Computed values

According to PBEsol, Sr2CeWS6 (P4/mmm, #123) (remark: doubtful) has a density of states within about 0.2 eV of the Fermi level of 0.471 states/eV per atom and a largest spin moment on one atom of 0.304 μB.

According to PBE+D3(BJ), RbGeBrI2 (Cm, #8) (uniaxially strained by +2.4% along [001]) has a mean electron effective mass of 0.25 m_e.